Simulation summary

harmonic transition-state theory on RPBE//rev-vdW-DF2 predicts that the reaction Mo(OH)* → Mo* + OH* on Mo/Si-terminated tetragonal MoSi2(110) has a log10 of the forward rate constant in s⁻¹ (200 °C) of -0.7, a log10 of the forward rate constant in s⁻¹ (300 °C) of 1.5, a log10 of the forward rate constant in s⁻¹ (400 °C) of 3.0 and a log10 of the backward rate constant in s⁻¹ (300 °C, per site at unit coverages) of 10.6. r2SCAN+rVV10 gives a hydrogen interstitial defect in t-Te a distance from the H atom to its nearest neighbour, Te (charge +1) of 1.74 Å and a distance from the H atom to its nearest neighbour, Te (charge -1) of 1.89 Å. PBEsol ΔSCF on r2SCAN+rVV10 geometries gives an O atom (in Cl2OP; bonded to P, and to Cu of the surface) of reacted POCl3 (split into Cl2OP (on Cu) and Cl (on Cu)) on bare Cu(111) (coverage 1.14 per nm²) (remark: its lab check passed, but had no case like this; other products may be lower) a core-level O 1s binding energy (from the Fermi level, calibrated to one measured line) of 530.48 eV. transition-state theory on r2SCAN+rVV10 gives MoCl5 adsorbed on a full inhibitor layer of methanesulfonic acid (bound by MeSO3H + OH* → CH3SO3* + H2O; 3.6 per nm²) on amorphous Al<sub>2</sub>O<sub>3</sub> film surface with an areal OH density of 7.2/nm² (simulation cell cross-section 1.11 nm²) (remark: not checked against measurements; one patch of a glass that a learned potential made; the slab has a lower form; with estimated vibrations) a Arrhenius activation energy of molecular desorption (400 °C) of 1.05 eV, a log10 of the prefactor of molecular desorption in s⁻¹ (400 °C) of 19.4, a log10 of the rate constant of molecular desorption in s⁻¹ (250 °C) of 9.3, a log10 of the rate constant of molecular desorption in s⁻¹ (400 °C) of 11.5 and a log10 of the rate constant of molecular desorption in s⁻¹ (550 °C) of 13.0. r2SCAN+rVV10 gives one Mo atom on suspended single-layer 1H-WS<sub>2</sub> with a pair of neighbouring V_S in the upper face (binding site reached from above the sheet) a Bader charge of Mo of 0.51 e, a Hirshfeld moment of Mo of 1.49 μB, a net spin moment of 2 μB, a shortest Mo-W distance of 2.49 Å and a shortest Mo-S distance of 2.57 Å. RPBE//rev-vdW-DF2 predicts that the reaction Al(CH3CH(CH2)CH3)2(iPr-amd)* → Al(CH3CH(CH2)CH3)2* + iPr-amd* on Al/Co-terminated CoAl(110) (iPr-amd: N,N'-diisopropylacetamidinate) (remark: the reactant is unbound in this method, so this means little) has an activation barrier from the adsorbed reactant of 0.02 eV. GGA-PBEsol gives W impurity at the (11-23) symmetric tilt boundary with [1-100] tilt axis in hexagonal close-packed Ru (solute coverage of one atom per 0.83 nm²) (remark: the same calculation in r2SCAN missed its lab check) a segregation energy from a substitutional site in bulk Ru (negative if bound) (most stable site) of -0.37 eV. transition-state theory on optB88-vdW//r2SCAN+rVV10 predicts that the reaction HfCpCl3 → C5H4Cl3Hf* + H* (by C-H scission; HfCpCl3 = trichloro(cyclopentadienyl)hafnium) on clean (111) facet of Pt (supercell area 1.07 nm², p<sub>gas</sub> = 10 Pa) (remark: r2SCAN+rVV10 missed its lab check on sticking probabilities; its electronic state is in doubt; with estimated vibrations) has a log10 of the rate constant of the reaction from the adsorbed state in s⁻¹ (250 °C) of 5.7. PW6B95-D3(BJ)//ωB97X-D3(BJ) gives the gas-phase silylation TiBr4 + Si2H6 → Ti(SiH3)Br3 + SiH3Br (remark: not checked against measurements) an activation enthalpy at 298 K (from separated reactants, singlet path) of 135.4 kJ/mol. HISS + transition-state theory with r2SCAN prefactors gives V_O in a-Ga-Zn-O (Ga:Zn = 1:1) (independent structural model 6 with 162 atoms) (remark: a learned potential made the glass; not checked against measurements) a log10 of the defect's diffusivity in cm²/s (at 100 °C, Fermi level at the conduction band minimum, with trapping at charge 0) of -42.3, a log10 of the defect's diffusivity in cm²/s (at 200 °C, Fermi level at the conduction band minimum, with trapping at charge 0) of -33.6, a log10 of the defect's diffusivity in cm²/s (at 300 °C, Fermi level at the conduction band minimum, with trapping at charge 0) of -27.9 and a log10 of the defect's diffusivity in cm²/s (at 400 °C, Fermi level at the conduction band minimum, with trapping at charge 0) of -24.0. GGA-PBEsol predicts that the Σ25 (430)[001] symmetric tilt grain boundary in CsCl-type RuAl (remark: not checked against measurements; may depend on the cell's size) has a grain boundary energy of 1.487 J/m². PBEsol on rescaled r2SCAN geometries (VASP) predicts that substitutional Ga on the Si site at the (6,2) double Shockley stacking fault on the (0001) plane in SiC (P6<sub>3</sub>mc, hexagonal) (4H, Zhdanov sequence towards the Si face, q = -1) (remark: not checked against measurements; uncertain by about 0.01 eV from the potential step across the fault) has a segregation energy (on the site nearest the fault plane, negative if bound, from the bulk's hexagonal site, from the side of the polar fault on which the guest's energy is lower) of 0.214 eV and a segregation energy (on the lowest site near the fault, negative if bound, from the bulk's hexagonal site, from the side of the polar fault on which the guest's energy is lower) of 0.082 eV. r²SCAN gives interstitial oxygen in amorphous gallium zinc oxide (Ga:Zn = 1:2) (charge 0, as a peroxide ion, with O bonded to Zn at 1.97 Å, Zn at 2.04 Å, Zn at 2.20 Å, and O bonded to Zn at 2.01 Å, Ga at 2.20 Å, Zn at 2.50 Å) (remark: a learned potential made the glass) a O-O bond length of 1.496 Å, a highest harmonic wavenumber of the defect's atoms, with the host held of 852 cm-1 and a mean Bader charge of that O of -0.71 e. HSE06+D3(BJ)//r2SCAN+rVV10 gives a single Pt adatom on monolayer 1T-HfS2 (including any reaction with the surface) (remark: the same calculation in r2SCAN+rVV10 missed its lab check; it reacts with the surface, and a lower structure may well be missing) a binding energy against the free atom (positive if bound) of 4.47 eV. r²SCAN predicts that a gold dopant on a tungsten site in WSi<sub>2</sub> (I4/mmm, tetragonal) (remark: not checked against measurements; may not be converged with the cell's size) has a solution energy (against bulk Au and bulk W) of 4.18 eV. harmonic transition-state theory on optB88-vdW//rev-vdW-DF2 predicts that CH<sub>3</sub>NH* → CH<sub>3</sub>N* + H* on Hf/N-terminated HfN(100) (remark: the same calculation in rev-vdW-DF2 missed its lab check on barriers; the program warned about an electronic state) has a log10 of the forward rate constant in s⁻¹ (200 °C) of -0.9, a log10 of the forward rate constant in s⁻¹ (300 °C) of 1.8, a log10 of the forward rate constant in s⁻¹ (400 °C) of 3.6 and a log10 of the backward rate constant in s⁻¹ (300 °C, per site at unit coverages) of 1.5. r²SCAN predicts that an In atom (bonded to 6 O; to 5 O without the defect; 3.75 Å from the defect) at an O vacancy (charge +2; the missing O was bonded to 1 In, 1 Ga and 1 Zn; nearest metals Ga at 2.2 Å, In at 2.3 Å, Zn at 2.3 Å, Zn at 2.7 Å and Zn at 3.2 Å) in a-InGaZnO<sub>4</sub> cooled at a rate of 3 × 10¹² K/s (remark: not checked against measurements; a learned potential made the glass; without the cell's charged background, about 0.2 eV higher per unit of positive charge; with the core hole its sign may differ) has an initial-state In 1s binding-energy shift (relative to its element's mean in the defect-free film) of 0.08 eV and an initial-state In 1s binding-energy shift (relative to the same atom without the defect) of 0.10 eV. transition-state theory with Eckart tunneling on ωB97M-V//ωB97X-D3(BJ) predicts that the gas-phase reaction between MoOCl<sub>4</sub> and NH<sub>3</sub> yielding the addition product Mo(NH<sub>2</sub>)(OH)Cl<sub>4</sub> (remark: not checked against measurements; may be far slower at low pressure) has a log10 of the reaction probability per collision (100 °C, high-pressure limit) of -26.1, a log10 of the reaction probability per collision (200 °C, high-pressure limit) of -21.5, a log10 of the reaction probability per collision (300 °C, high-pressure limit) of -18.5 and a log10 of the reaction probability per collision (400 °C, high-pressure limit) of -16.3. HSE06-D3(BJ)//r2SCAN+rVV10 with a ωB97M-V cluster correction predicts that the reaction SiH2Cl2(g) → SiH2Cl* + Cl* (dissociative adsorption) at two bonded surface atoms (bare Ge and bare Ge) on otherwise H-covered Si(110) (1.25 nm² cell) (remark: not checked against measurements) has an adsorption energy before reaction (negative if bound) of -0.48 eV and a reaction energy (from the separated reactants to the product) of -1.76 eV. PBE0-D3(BJ) predicts that gaseous ZrF4(NH3) has a dipole moment of 5.31 D, a HOMO energy of -10.27 eV, a calculated HOMO-LUMO gap of 9.40 eV, a zero-point energy of 121.8 kJ/mol, a standard entropy at 298 K of 389 J/(mol K) and a harmonic wavenumber of the strongest infrared band of 653 cm-1. rev-vdW-DF2//r2SCAN+rVV10 gives H2 adsorbed on a full inhibitor layer of (dimethylamino)trimethylsilane (bound by SiMe3(NMe2) + H* → SiC3H9* + C2H7N; 0.7 per nm²) on methylated a-SiO<sub>2</sub> slab modeling SiOCH, bearing 2.8 Si-CH<sub>3</sub> groups and 1.4 OH groups per nm² (simulation cell cross-section 1.45 nm²) (remark: r2SCAN+rVV10 missed its lab check on layers' densities and losses; one patch of a glass that a learned potential made; the slab may have a lower form) a molecular adsorption energy (negative if bound) of -0.04 eV. r2SCAN on HSE06 geometries predicts that a hydrogen interstitial defect adjacent to a zinc vacancy in zincite (ZnO) (charge +1, spin 1, about Cs symmetry, nucleus: O with 4 Zn at 1.95 to 1.98 Å, 3.04 Å from the atom with the most spin, mean of 2 alike) has a quadrupole coupling eQVzz/h of ¹⁷O of -0.67 MHz and a net spin on the atom (in its Voronoi cell) of 0.041 electrons. ωB97M-V/SMD//B3LYP-D4 with no outer waters gives [Sn(C<sub>2</sub>H<sub>3</sub>N<sub>3</sub>)(OH)(H<sub>2</sub>O)<sub>2</sub>]+ (solvent: water) (distorted seesaw, singlet, ligand bound by 1 ring N, protonated at ring N; ligand, in any protonation state: 1,2,4-triazole) an intrinsic atomic orbital charge on Sn of 1.11 e, an intrinsic atomic orbital charge on the 1,2,4-triazole ligand of 0.31 e, an intrinsic atomic orbital charge on the hydroxide ligand of -0.61 e, a mean intrinsic atomic orbital charge per water ligand of 0.10 e and an intrinsic atomic orbital charge on the most positive H of 0.430 e. LAK + Boltzmann transport with a constant mean free path gives PdSn (Pnma, orthorhombic) (r2SCAN-optimized geometry with lattice parameters b < a < c) (remark: the same calculation in r2SCAN missed its lab check) an apparent carrier density from the size of the mean Hall coefficient at 295 K of 4.01 ×10²² cm⁻³ and a Hall mobility at 295 K per nm of mean free path of 0.932 cm²/(V s).